First-principles data

Formula  Space group  Case  Theory  Remark  Result
rhombohedral AlBP<sub>2</sub>  R3m, no. 160  at a pressure of 6 GPa  HSE06  -  calculated E<sub>g</sub> (direct) 2.554 eV
trigonal ZrMoN (zirconium molybdenum nitride)  P31m, no. 157  -  PET-OMat-S (machine-learned potential)  -  E<sub>f</sub> -0.84 eV per atom
cubic Ba<sub>3</sub>GeO  Pm-3m, no. 221  -  revTPSS  -  cell volume per atom 30.7 Å³ per atom
SrCuAs  P63/mmc  -  LDA  without LO-TO splitting  highest-frequency Γ mode without LO–TO splitting 219 cm⁻¹
triclinic AsBrCl<sub>2</sub>  P1, no. 1  at a pressure of 4 GPa  PET-OMat-S+D3(BJ) (machine-learned potential)  without LO-TO splitting  highest-frequency Γ mode without LO–TO splitting 337 cm⁻¹
rhombohedral La<sub>2</sub>FeZnO<sub>6</sub> (lanthanum iron zinc oxide)  R-3, no. 148  -  mBEEF  doubtful: it includes the strain energy of another functional's geometry  E<sub>f</sub> -2.67 eV per atom
trigonal SSe<sub>5</sub>Zn<sub>6</sub>  P3m1, no. 156  -  PBEsol  -  static dielectric constant 9.9
orthorhombic ordered Sr<sub>0.5</sub>Ca<sub>0.5</sub>Ag  Amm2, no. 38  -  PET-OMat-S (machine-learned potential)  -  Hill shear modulus 15.08 GPa; modulus of elasticity (Hill average) 38.91 GPa; ν<sub>VRH</sub> 0.290; polycrystalline P-wave velocity 3.268 km s⁻¹; transverse elastic wave velocity in the polycrystal 1.776 km s⁻¹; θ<sub>D</sub>^el 190.2 K
tetragonal ScSnTe (scandium tin telluride)  P4/nmm, no. 129  at a pressure of 4 GPa  LDA  without LO-TO splitting  highest-frequency Γ mode without LO–TO splitting 225 cm⁻¹
monoclinic BaFMgO<sub>4</sub>P  C2/c, no. 15  -  TM  -  cell volume per atom 13.2 Å³ per atom
LiIrSSe  R3m  -  PBE0  -  calculated band gap E<sub>g</sub> 2.51 eV
orthorhombic Ca<sub>2</sub>Hf<sub>3</sub>ZrIr<sub>4</sub> intermetallic  C222, no. 21  -  r2SCAN  -  average distance between Zr and its 4 nearest neighbours 2.685 Å
monoclinic As<sub>2</sub>Cs<sub>2</sub>Ga<sub>2</sub>O  C2/m, no. 12  shear strain of +2.25% between the [100] and [010] directions  LDA  -  calculated band gap E<sub>g</sub> 0.93 eV
Au2HgGeTe4  I-42m  -1% uniaxial strain along [100]  r2SCAN+SOC  -  density of states N(E) averaged over approximately E<sub>F</sub> ± 0.2 eV 0.099 states/eV per atom
cubic TaZrMn<sub>4</sub> intermetallic  F-43m, no. 216  with the lattice vectors of HfZrMn<sub>4</sub>  HSE06  -  density of states N(E) averaged over approximately E<sub>F</sub> ± 0.2 eV 0.335 states/eV per atom; near-E<sub>F</sub> spin polarization 42.93 %; maximum site-projected spin moment 3.865 μ_B
triclinic AlCdGaSSeTe<sub>2</sub>  P1, no. 1  -  PET-MAD-S 1.6+D3(BJ) (machine-learned potential)  -  E<sub>f</sub> -0.72 eV per atom
rhombohedral Zr<sub>4</sub>N<sub>3</sub> (zirconium nitride)  R-3m, no. 166  with the lattice vectors of Ti<sub>4</sub>N<sub>3</sub>  r2SCAN  -  density of states N(E) averaged over approximately E<sub>F</sub> ± 0.2 eV 0.448 states/eV per atom
orthorhombic CSi<sub>6</sub>Sn<sub>3</sub>  Imm2, no. 44  +3% biaxial strain parallel to (001), zero out-of-plane strain  PET-OMat-S (machine-learned potential)  -  lowest ω<sub>opt</sub>(Γ) (< 0 if imaginary) -131.1 cm⁻¹
trigonal Mg<sub>2</sub>CdZn<sub>3</sub>O<sub>6</sub> (magnesium cadmium zinc oxide)  P3m1, no. 156  -  LDA  -  cell volume per atom 9.8 Å³ per atom
triclinic GeHfO<sub>7</sub>SiSn  P1, no. 1  -  r2SCAN  -  maximum first-shell bond length around oxygen 1.766 Å
hexagonal NbRu<sub>2</sub> intermetallic  P6<sub>3</sub>/mmc, no. 194  with the lattice vectors of MoRu<sub>2</sub>  PBEsol  -  density of states N(E) averaged over approximately E<sub>F</sub> ± 0.2 eV 0.971 states/eV per atom; Drude plasma energy ħω_p averaged over directions 6.262 eV; in-plane Drude plasma frequency 6.604 eV; ω<sub>p</sub> ∥ c 5.516 eV; ρ × λ (directional average) 6.371 10⁻¹⁶ Ω m²; resistivity–mean free path product in the basal plane 5.655 10⁻¹⁶ Ω m²
orthorhombic Br<sub>2</sub>ClF<sub>4</sub>IK<sub>4</sub>  Amm2, no. 38  -  SevenNet-l3i5 (machine-learned potential)  without LO-TO splitting  highest-frequency Γ mode without LO–TO splitting 294 cm⁻¹
Ge5Si3  R3m  +2.4% uniaxial strain along [11-20]  GFN1-xTB (tight binding)  -  lowest ω<sub>opt</sub>(Γ) (< 0 if imaginary) 48.35 cm⁻¹
tetragonal Sc<sub>2</sub>ZrIn intermetallic  P4/mmm, no. 123  -  PBEsol  -  c<sub>13</sub> 66.86 GPa; c<sub>33</sub> 96.45 GPa; c<sub>44</sub> 75.12 GPa; ν<sub>VRH</sub> 0.257; polycrystalline P-wave velocity 4.969 km s⁻¹; transverse elastic wave velocity in the polycrystal 2.841 km s⁻¹